Computed values

We ran rev-vdW-DF2 on N(CH3)3 adsorbed on Al/Cu-terminated θ-CuAl2 (101) slab and found that its change in zero-point energy upon adsorption is 0.06 eV, its net Bader charge of the adsorbate is -0.09 e, its Δφ on adsorption at 1.41 nm² per adsorbate is -0.92 eV and its top harmonic vibrational frequency of the adsorbed species is 3035 cm^-1. We ran rev-vdW-DF2 on CH4 adsorbed on Al/Cu-terminated η2-CuAl(001) (axes b < c < a) and found that its change in zero-point energy upon adsorption is 0.02 eV, its net Bader charge of the adsorbate is -0.03 e, its Δφ on adsorption at 1.23 nm² per adsorbate is -0.05 eV and its top harmonic vibrational frequency of the adsorbed species is 3057 cm^-1. When Ir(MeCp)(chd) adsorbed on Ir(100) (chd: 1,3-cyclohexadiene) is calculated with rev-vdW-DF2 (remark: an adsorbate's ring lies on the surface, and has nearly left its metal), the change in zero-point energy upon adsorption is -0.03 eV, the net Bader charge of the adsorbate is 0.13 e, the Δφ on adsorption at 1.86 nm² per adsorbate is -1.20 eV and the top harmonic vibrational frequency of the adsorbed species is 3052 cm^-1.